At the r²SCAN level, Mg5 N4 Zn1 (Pmmn, No. 59) shows a ν of the strongest IR band of 419 1/cm, an IR intensity of the most intense mode of 1527 km/mol, a sum of infrared (IR) band intensities of 7890 km/mol and a highest polar longitudinal optical phonon frequency of 686 1/cm.

At the r2SCAN+U and HSE06 level, O4 P1 V1 (Pnma, No. 62) shows a ν of the strongest IR band of 1105 1/cm, an IR intensity of the most intense mode of 1516 km/mol, a sum of infrared (IR) band intensities of 5734 km/mol and a highest polar longitudinal optical phonon frequency of 1274 1/cm.

According to PBEsol+U, Cr1 Eu1 O6 Te1 (P-31c, No. 163) has a ν of the strongest IR band of 465 1/cm, an IR intensity of the most intense mode of 2264 km/mol, a sum of infrared (IR) band intensities of 6737 km/mol and a highest polar longitudinal optical phonon frequency of 711 1/cm.

According to r2SCAN+rVV10 and r2SCAN, V2O5 (Pnma) has a ν of the strongest IR band of 677 1/cm, an IR intensity of the most intense mode of 4820 km/mol, a sum of infrared (IR) band intensities of 9264 km/mol and a highest polar longitudinal optical phonon frequency of 1104 1/cm.

At the PBEsol+U level, double perovskite Ba2NiMoO6 shows a ν of the strongest IR band of 566 1/cm, an IR intensity of the most intense mode of 4510 km/mol, a sum of infrared (IR) band intensities of 11366 km/mol and a highest polar longitudinal optical phonon frequency of 705 1/cm.

At the r2SCAN+U and HSE06 level, Cs2 O13 V5 (I4mm, No. 107) shows a ν of the strongest IR band of 791 1/cm, an IR intensity of the most intense mode of 12649 km/mol, a sum of infrared (IR) band intensities of 18790 km/mol and a highest polar longitudinal optical phonon frequency of 1067 1/cm.

According to r2SCAN+rVV10 and r2SCAN, SrLaAgTeSe2 (Cmcm) has a ν of the strongest IR band of 127 1/cm, an IR intensity of the most intense mode of 446 km/mol, a sum of infrared (IR) band intensities of 1168 km/mol and a highest polar longitudinal optical phonon frequency of 192 1/cm.

According to r2SCAN+rVV10 and r2SCAN, Ba2 Ga1 S5 Y1 (P-1, No. 2) has a ν of the strongest IR band of 209 1/cm, an IR intensity of the most intense mode of 641 km/mol, a sum of infrared (IR) band intensities of 3338 km/mol and a highest polar longitudinal optical phonon frequency of 392 1/cm.

At the r2SCAN+U and HSE06 level, Ag3 Mn1 O8 P2 (P-1, No. 2) shows a ν of the strongest IR band of 1076 1/cm, an IR intensity of the most intense mode of 2959 km/mol, a sum of infrared (IR) band intensities of 10614 km/mol and a highest polar longitudinal optical phonon frequency of 1184 1/cm.

According to PBEsol+U, Cu1 O6 Sb1 Te1 (P-31c, No. 163) has a ν of the strongest IR band of 514 1/cm, an IR intensity of the most intense mode of 2469 km/mol, a sum of infrared (IR) band intensities of 4959 km/mol and a highest polar longitudinal optical phonon frequency of 657 1/cm.

At the r²SCAN level, Ga3 La1 O7 Sr1 (Cmm2, No. 35) shows a ν of the strongest IR band of 532 1/cm, an IR intensity of the most intense mode of 897 km/mol, a sum of infrared (IR) band intensities of 7103 km/mol and a highest polar longitudinal optical phonon frequency of 821 1/cm.

At the r²SCAN level, YPtSb (F-43m) shows a ν of the strongest IR band of 184 1/cm, an IR intensity of the most intense mode of 103 km/mol, a sum of infrared (IR) band intensities of 151 km/mol and a highest polar longitudinal optical phonon frequency of 187 1/cm.

According to r²SCAN, O7 Sn2 Sr3 (I4/mmm, No. 139) has a ν of the strongest IR band of 702 1/cm, an IR intensity of the most intense mode of 2130 km/mol, a sum of infrared (IR) band intensities of 8426 km/mol and a highest polar longitudinal optical phonon frequency of 778 1/cm.

At the r²SCAN level, Nb3 O24 P6 Sb1 (R3, No. 146) shows a ν of the strongest IR band of 918 1/cm, an IR intensity of the most intense mode of 9969 km/mol, a sum of infrared (IR) band intensities of 55756 km/mol and a highest polar longitudinal optical phonon frequency of 1235 1/cm.

According to r2SCAN+U and HSE06, As1 Ba1 Cr1 O6 (P312, No. 149) has a ν of the strongest IR band of 441 1/cm, an IR intensity of the most intense mode of 2567 km/mol, a sum of infrared (IR) band intensities of 7938 km/mol and a highest polar longitudinal optical phonon frequency of 748 1/cm.

According to r2SCAN+rVV10 and r2SCAN, Br4 In1 Na1 (P212121, No. 19) has a ν of the strongest IR band of 229 1/cm, an IR intensity of the most intense mode of 73.9 km/mol, a sum of infrared (IR) band intensities of 543 km/mol and a highest polar longitudinal optical phonon frequency of 249 1/cm.